Calculated properties

LDA gives a two-dimensional (2D) nanosheet of Ga6Te3Se2S (remark: doubtful: it includes the strain energy of another functional's geometry) a mixing energy relative to isostructural Ga2TeSe and Ga2TeS sheets of -1.882 meV per atom.